Calculated properties

We ran r²SCAN with HSE06's shift on glassy Ge21Si39Te40 (at.%) (remark: a learned potential made the glass) and found that its refractive index at 1550 nm is 3.986. We ran r²SCAN+rVV10 on glassy (ZnO)0.684(Al2O3)0.237(Ga2O3)0.079 (remark: a learned potential made the glass) and found that its density is 4.532 g/cm³, its Young's modulus is 113 GPa, its mean coordination of the cations is 4.28, its mean bond length is 1.899 Å and its formation energy is -2.27 eV/atom. We ran r²SCAN on glassy (SiO2)0.667(CaO)0.292(P2O5)0.042 (remark: a learned potential made the glass) and found that its static dielectric constant is 6.43. When glassy Ge47Se53 (at.%) is calculated with r²SCAN+rVV10 (remark: a learned potential made the glass), the density is 4.691 g/cm³, the Young's modulus is 27.5 GPa, the mean coordination is 2.93, the mean bond length is 2.475 Å and the formation energy is -0.138 eV/atom.